At the rigid-ion Morse (force field) level, AlSc$_3$Mg$_2$O$_8$ (space group R$\bar{3}$m) shows a Hill-averaged shear modulus G$_H$ of 72.60 GPa, a Hill Young's modulus E$_H$ of 190.6 GPa, a C$_{11}$ of 272.8 GPa, a C$_{12}$ of 124.8 GPa, a C$_{13}$ of 109.0 GPa and a C$_{33}$ of 291.5 GPa.
According to HSE06, Cu$_3$Ni$_6$Ru$_4$Co$_2$ (space group C2/m) (-2.25% axial strain in the [010] direction) (remark: doubtful: the cells may be in different spin or electronic states, so their differences needn't come from the stated change) has a net magnetic moment μ of 0.8 μB/atom.
At the optB86b-vdW level, ordered HfSe$_{1.25}$S$_{0.75}$ (space group Pm) (Pm chemical order, 54% hetero-pairs) (remark: doubtful: it includes the strain energy of another functional's geometry) shows an enthalpy of formation of -1.5 eV atom⁻¹.
According to r²SCAN, Ga$_6$Al$_2$Sc (space group P6/mmm) has an enthalpy of formation of -0.1 eV atom⁻¹.
At the PBEsol level, NiRaCl$_6$ (space group R$\bar{3}$m) shows a mean atomic volume of 24 Å³ per atom.
According to B3LYP, C$_7$H$_5$Br$_2$NO$_2$ (space group P$\bar{1}$) has a theoretical E$_{gap}$ of 4.1 eV.
At the HSE06 level, PbMg$_3$SrN$_4$ (space group Cm) (+3% strain along the [001] axis, no transverse cell relaxation) shows a theoretical E$_{gap}$ of 1.2 eV.
According to GFN1-xTB (tight binding), WTiS2Se2 (space group P-6m2) (-2.4% biaxial strain in the (0001) plane) (remark: doubtful: it relaxed to a cell whose proportions differ from the given one's by over 8%) has a mean atomic volume of 17 Å³ per atom.
According to r²SCAN, ZrSc$_4$Se (space group C2/c) has a density of states within about 0.4 eV of the Fermi energy of 0.971 states/eV per atom.
At the PBEsol+D3 level, K4NaLiB2P4 (space group Cm) shows a mean atomic volume of 25 Å³ per atom.
At the PBEsol level, CuAu-I-type PdMn (remark: not the ground state; without LO-TO splitting) shows a highest optical phonon frequency at Γ of 222 cm⁻¹.
At the PET-OMat-S (machine-learned potential) level, Ca2PdIrIn (space group Pnma) shows a bulk elastic modulus of 69 GPa.